Calculations on Ca4V2O9 (P-3c1) with r²SCAN, harmonic yield a lowest Γ-point optical phonon frequency (r2SCAN, negative if imaginary) of 20 cm⁻¹, a highest optical phonon frequency at the Gamma point calculated with r2SCAN without LO/TO splitting of 763 cm⁻¹, a lowest cell-doubling phonon frequency (r2SCAN, negative if imaginary) of -32 cm⁻¹, a largest imaginary phonon frequency (r2SCAN, given as negative, 0 if none) of -32 cm⁻¹ and an ω_max (r2SCAN) of 775 cm⁻¹. With AMSET (on HSE06's bands), we obtain for chalcopyrite AgInS2 a μn (photodiode) of 343.1 cm2/V·s and a photodiode hole mobility μh of 34.3 cm2/V·s.